PbIn2CaI5Br in #1 by GGA-PBEsol -> mean clamped-ion dielectric constant 5.317, n_avg (long-wavelength limit, mean over directions) 2.306
ordered CsBa0.75Sr0.25Bi in #121 by HSE06 -> highest Γ-point phonon frequency of the simulation cell 117.4 cm-1, excess enthalpy over a mechanical mixture of P4/nmm CsSrBi and P4/nmm CsBaBi 2.149 meV/atom
TaW3 in Immm by SevenNet-0 (machine-learned potential) -> E_f -0.22 eV/atom
YSH in #187, ε_biax = +1.6% in the (11-20) plane by AM05 -> volume 15.0 Å3/atom
Pt10TaHf in #12, ε_biax = -1% in the (001) plane by HSE06 -> volume 15.5 Å3/atom
ordered Na2AuP0.5Sb0.5 in #38 by GGA-PBEsol (remark: without LO-TO splitting) -> highest Γ-point phonon frequency 320 cm-1
VPSe in Immm by GGA-PBEsol -> volume 14.8 Å3/atom
WO3 in #221, +3.6% biaxial strain in (111), no Poisson relaxation by SevenNet-l3i5 (machine-learned potential) -> E_strain 52.24 meV/atom, half-trace of the in-plane stress tensor (compression negative) 15.07 GPa
PbAg2SrS4 in #121 by HSE06 -> E_f -0.61 eV/atom
CdZn2Se2S in Cc by LDA (remark: doubtful: it includes the strain energy of another functional's geometry) -> E_f -0.66 eV/atom
ordered In0.4Al0.6Sb in #119 by GGA-PBEsol -> C13 37.67 GPa, C33 70.27 GPa, C44 32.24 GPa, VRH Poisson's ratio 0.281, empirical Vickers hardness estimate 3.812 GPa, polycrystalline longitudinal elastic wave velocity v_l 4.123 km s⁻¹
AuGeSb in #156 by GGA-PBEsol -> E_f 0.02 eV/atom
MgIn2Se4 in I-42m, +1.6% biaxial strain in the (110) plane by PET-MAD-S 1.6 (machine-learned potential) -> volume 29.4 Å3/atom
Pt3Ni in #47, lattice fixed to that of NiCu3 by GGA-PBEsol -> DOS within ~0.2 eV of E_F 1.319 states/eV per atom
Pt2Sc3 in #164 by HSE06 (remark: doubtful: it includes the strain energy of another functional's geometry) -> E_f -1.23 eV/atom
Ga2In5P5As2 in #160, ε_biax = +1.5% in the (0001) plane by SCAN+rVV10 -> computed band gap E_g 0.31 eV